Simulation summary

With PET-OMAD-S (machine-learned potential), we obtain for tetragonal Ca₄CCl₄ in I4/mmm a lowest zone-center optical phonon frequency (negative if imaginary) of 48.02 cm^-1.

Calculations on tetragonal La₂MnHfO₆ in P4/mmm with MACE-MPA-0 (machine-learned potential) yield a lowest zone-center optical phonon frequency (negative if imaginary) of -118.5 cm^-1.

With PBE, we obtain for orthorhombic GaTa in Cmmm (+1.5% uniaxial strain along [010]) a lowest zone-center optical phonon frequency (negative if imaginary) of 20.73 cm^-1.

Calculations on orthorhombic YHfCo₁₁ in Imm2 with PET-OMat-S (machine-learned potential) yield a lowest zone-center optical phonon frequency (negative if imaginary) of 83.72 cm^-1.

Calculations on In2GaTlSb4 in Pm with PET-OMat-S (machine-learned potential) yield a lowest zone-center optical phonon frequency (negative if imaginary) of 25.38 cm^-1.

With PET-OMAD-S (machine-learned potential), we obtain for cubic Pt₂ZnSn in F4̄3m a lowest zone-center optical phonon frequency (negative if imaginary) of 94.25 cm^-1.

Calculations on fluorite-type cobalt disilicide (-3% biaxial strain in the (001) plane) with SevenNet-0 (machine-learned potential) yield a lowest zone-center optical phonon frequency (negative if imaginary) of 193.3 cm^-1.

With PET-OMat-S (machine-learned potential), we obtain for Cs4BiNbCl12 in R-3m a lowest zone-center optical phonon frequency (negative if imaginary) of -32.22 cm^-1.

With SevenNet-0 (machine-learned potential), we obtain for K2TiWO6 in Amm2 a lowest zone-center optical phonon frequency (negative if imaginary) of 81.03 cm^-1.

Calculations on trigonal ordered In₀.₅Ga₀.₅Se in P3̄m1 (-1.2% biaxial strain in the (0001) plane) with PET-OMAD-S+D3(BJ) (machine-learned potential) yield a lowest zone-center optical phonon frequency (negative if imaginary) of 21.49 cm^-1.

With PBE, we obtain for trigonal K₂PdC₂ in P3̄m1 (-1.2% uniaxial strain along [0001]) a lowest zone-center optical phonon frequency (negative if imaginary) of 53.02 cm^-1.

Calculations on rhombohedral Cs₂LiLuCl₆ in R3̄m with SevenNet-l3i5 (machine-learned potential) yield a lowest zone-center optical phonon frequency (negative if imaginary) of 26.59 cm^-1.